When ordered ZnS0.75Te0.25 [Cm] is calculated with MACE-MPA-0 (machine-learned potential), the lowest q = 0 optical phonon frequency ν_opt (minus sign if imaginary) is 55.79 cm⁻¹.
We ran DFT-PBEsol on TaNbP2 [Imm2] (+2% biaxial strain in the (100) plane) and found that its lowest q = 0 optical phonon frequency ν_opt (minus sign if imaginary) is 155.9 cm⁻¹.
When ordered Hg0.5Zn0.5Se [P3m1] is calculated with DFT-r2SCAN, the lowest q = 0 optical phonon frequency ν_opt (minus sign if imaginary) is 30.03 cm⁻¹.
When 2H-silicon carbide [P6_3mc] (biaxially strained by +2.4% in the (10-10) plane) is calculated with MS2, the lowest q = 0 optical phonon frequency ν_opt (minus sign if imaginary) is 259.5 cm⁻¹.